Formula	Theory	Remark	Molybdenum-carbon distance in the activated complex (bond being broken) [Å]	Magnitude of the TS imaginary frequency with the slab atoms held fixed [cm-1]	Transition-state net Bader charge of the adsorbate [e]	Zero-point vibrational energy correction to the forward reaction barrier [eV]
reaction Mo(CH2CHCH2)Cp(CO)2* → Mo(CH2CHCH2)Cp(CO)* + CO* on Mo(110)	rev-vdW-DF2	it probably has a faster way to split	2.74	63	-2.68	-0.01